DFT results

crystal  space group  functional  result
VAs2  C2/m  DFT (r2SCAN)  zz component of the V electric-field-gradient tensor in its principal axis system -3.04 ×10²¹ V/m²; quadrupole asymmetry parameter for vanadium 0.61; abs(C_Q) for V 3.82 MHz; maximum vanadium nuclear quadrupole resonance (NQR) frequency 0.787 MHz
cubic Br6Fr2KPu  Fm-3m, no. 225  r2SCAN+rVV10  net spin moment 0.50 μB/atom
tetragonal ordered Rb0.25K0.75H  I4/mmm, no. 139  r2SCAN shifted to the HSE06 gap  optical absorption edge at 1 μm⁻¹ (direct transitions only) 4.19 eV; calculated E_onset − E_g 0.05 eV; optical absorption edge at 10 μm⁻¹ (direct transitions only) 4.45 eV; absorption coefficient at 589 nm from direct transitions 0.00 per μm; η_max of an ideal 0.5 μm thick solar cell (direct transitions only) 0.0 %
tetragonal Mg2Pd9Sb  P4/mmm, no. 123  DFT (r2SCAN)  abs(C_Q) for Sb 11.0 MHz; maximum antimony nuclear quadrupole resonance (NQR) frequency 3.31 MHz
orthorhombic ordered CaTe0.8Se0.2  Immm, no. 71  r2SCAN+rVV10  K/G 1.50; longitudinal wave velocity 4.38 km/s; transverse wave speed c_T 2.60 km/s; average acoustic velocity 2.88 km/s; Θ_D 274 K; amorphous limit of the lattice thermal conductivity 0.54 W/m-K
trigonal Ge2La6S14V  P3, no. 143  DFT (r2SCAN)  energy above hull (E_hull) 0.0 meV per atom; cohesive energy 5.29 eV atom⁻¹; density ρ 4.51 g cm⁻³
orthorhombic C2N4NaY  Pbcn, no. 60  r2SCAN shifted to the HSE06 gap  n_a(589 nm) 2.34; refractive index along the b axis at 589 nm 1.68; real part of the refractive index for E ∥ c at 589 nm 1.68
rhombohedral K3PaS8Sc3  R-3m, no. 166  r2SCAN+rVV10  3p orbital population per S atom (occupied states) 4.8; sulfur 3p band centre (filled states only, valence band top at zero) -3.75 eV
Hf5Rh4Cu  P4/mmm  DFT (r2SCAN)  Hf–Rh nearest-neighbor distance 2.79 Å; Hf–Cu nearest-neighbor distance 2.80 Å
tetragonal HgIn2Y  P4/mmm, no. 123  DFT (r2SCAN)  Hg–In nearest-neighbor distance 3.23 Å; Y–In nearest-neighbor distance 3.23 Å
tetragonal ordered W0.8Mo0.2  I4/m, no. 87  DFT (r2SCAN)  g(E_F) 0.41 per eV per atom
orthorhombic Bi2S4Sr  Pnma, no. 62  r2SCAN+rVV10  K/G 2.17; longitudinal wave velocity 3.63 km/s; transverse wave speed c_T 1.94 km/s; average acoustic velocity 2.17 km/s; Θ_D 219 K; amorphous limit of the lattice thermal conductivity 0.48 W/m-K
tetragonal Al2BiTe4  I4/m, no. 87  r2SCAN+rVV10 shifted to the HSE06 gap  n_o(589 nm) 3.63; real part of the refractive index for E ∥ c at 589 nm 2.94
monoclinic PdS2Se4Ta2  C2/m, no. 12  r2SCAN+rVV10  ω_p 1.63 eV; root-mean-square Fermi velocity 3.74 ×10⁵ m/s; product of resistivity and mean free path 81.6 ×10⁻¹⁶ Ω m²; lowest plasma frequency ω_p 0.36 eV; Drude plasma energy (maximum over directions) 2.63 eV; product of bulk resistivity and mean free path (ρ_0λ) along the optimal axis 32.7 ×10⁻¹⁶ Ω m²
monoclinic PtSe6Ti2  C2/m, no. 12  r2SCAN+rVV10  cell volume per atom 22.6 Å³ per atom
monoclinic Ca16GaMg12  Cm, no. 8  DFT (r2SCAN)  cell volume per atom 32.2 Å³ per atom
triclinic C10H12O8  P-1, no. 2  r2SCAN+rVV10  avg. Bader charge (C) 0.85 e; avg. Bader charge (H) 0.08 e; avg. Bader charge (O) -1.18 e
Co5Ni4Rh  P1  DFT (r2SCAN)  E_form 0.02 eV atom⁻¹
trigonal InSe2Zr  P-3m1, no. 164  r2SCAN+rVV10  Zr–Se nearest-neighbor distance 2.71 Å; In–Se nearest-neighbor distance 3.31 Å
rhombohedral AuCa2N  R-3m, no. 166  hybrid DFT (HSE06)  calculated smallest direct gap 1.34 eV; calculated SOC-corrected band gap 1.22 eV; calculated direct band gap with SOC 1.22 eV
orthorhombic GaNi6Ru  Fmmm, no. 69  DFT (r2SCAN)  4p orbital population per Ga atom (occupied states) 2.6; band center ε_4p − E_F of occupied Ga states -4.35 eV
Ni(NO3)2  Pa-3  r2SCAN+U  electron DOS mass m_de 29 m₀; conduction band effective density of states N_c at room temperature 3.9e+21 per cm³; spacing of the two lowest conduction bands in the spin channel of the CBM 0.00 eV; energy separation to the opposite-spin conduction band minimum 0.01 eV; valence-band hole effective mass 4.0 m₀; hole density-of-states effective mass 4.7 m₀
RbZn(HSeO3)2Br  P2/c  DFT (r2SCAN)  elastic constant C11 47.1 GPa; elastic constant C12 15.5 GPa; elastic constant C13 19.5 GPa; elastic constant C22 27.8 GPa; elastic constant C23 17.7 GPa; elastic constant C33 85.4 GPa
La2V2N5  C2/m  DFT (r2SCAN)  abs(C_Q) for V 4.33 MHz; maximum vanadium nuclear quadrupole resonance (NQR) frequency 0.905 MHz